At the r2SCAN+U level, YCrSbO6 [P-31c] shows a largest atomic moment of 1.74 μB, a magnetisation of 0.21 T and a lead of parallel spins over the best other order of 1 meV per magnetic atom.
According to DFT-r2SCAN, MoCrGa8 intermetallic [Pm-3m, #221] has a volume of 18.7 Å³/atom.
At the DFT-r2SCAN level, the (21-30) surface of YFe3Si2 [P6/mmm] shows a work function of 3.59 eV.
At the DFT-r2SCAN level, rubidium gold oxide (Rb3AuO) [P63/mmc, #194] shows a density of 4.66 g/cm³ and a cohesive energy of 2.47 eV/atom.
At the DFT-r2SCAN level, MnCoP [Pnma] shows a formation energy of -0.64 eV/atom.
According to DFT-r2SCAN, tantalum palladium germanide (TaPd2Ge3) [Pnma, #62] has a density of 10.07 g/cm³, an energy above competing phases of 135 meV/atom, a cohesive energy of 4.89 eV/atom and a states at Fermi level of 0.33 per eV per atom.
At the DFT-r2SCAN level, zinc hafnium oxide (ZnHfO3) [Pc, #7] shows a computed band gap of 1.79 eV.
According to DFT-r2SCAN, Al3 Ga4 H4 K8 Mn1 O20 [P1, #1] has a shear modulus of 19 GPa and a Young's modulus of 50 GPa.
According to DFT-r2SCAN, silver tantalum sulfide (AgTaS3) [P-1, #2] has a formation energy of -0.81 eV/atom.
According to DFT-r2SCAN, Ti6MnC6N [R-3] has a largest atomic moment of 2.42 μB, a magnetisation of 0.00 T, a size of the spin polarisation at Fermi level of 0.00 % and a lead of parallel spins over the best other order of -38 meV per magnetic atom.
According to DFT-HSE06, aluminum tungsten oxide (Al2WO6) [Pbcn, #60] has a computed least direct gap of 4.06 eV and a computed band gap with spin-orbit coupling of 3.97 eV.
According to DFT-r2SCAN, Cu1 N2 P1(102) surface [I-42d, #122] has a surface energy of 1.65 J/m2.